Calculated properties

Q: What does rVV10 give for Al1 B2 P3 (space group P3m1)?
A: The near-Fermi-level density of states (DOS, window half-width ≈ 0.4 eV) is 0.172 states/eV per atom.